Computed values

Crystal; Symmetry; Case; Functional; Result
CrB-type HfAl; -; P = 20 GPa; WC; "density of states within about 0.2 eV of the Fermi energy 0.540 states/eV per atom; mean Fermi velocity ⟨vF⟩ 4.736 10⁵ m/s"
HgZnTe2; R3m; -; DFT (PBE); lowest q = 0 optical phonon frequency ν_opt (minus sign if imaginary) 28.10 cm⁻¹
GeSi₅; Pmma; P = 4.5 GPa; SevenNet-0 (machine-learned potential); lowest q = 0 optical phonon frequency ν_opt (minus sign if imaginary) 76.13 cm⁻¹
Pb6SeTe5; P2/m; +4.5% shear strain between [100] and [001]; DFT (PBE); electron effective mass m* 0.13 mₑ
SnSi3C4; Amm2; -; DFT (PBEsol); electron effective mass m* 0.29 mₑ
Al2PSb; P-4m2; +3.6% shear strain between [110] and [001]; PET-OMAD-S (machine-learned potential); lowest q = 0 optical phonon frequency ν_opt (minus sign if imaginary) 92.65 cm⁻¹
GaAlB2N4; Cm; -2% biaxial strain in the (100) plane; r2SCAN+D3(BJ); electron effective mass m* 0.67 mₑ
MgPbPAs; R3m; -; PW91; "density of states within about 0.2 eV of the Fermi energy 0.205 states/eV per atom; mean Fermi velocity ⟨vF⟩ 3.058 10⁵ m/s"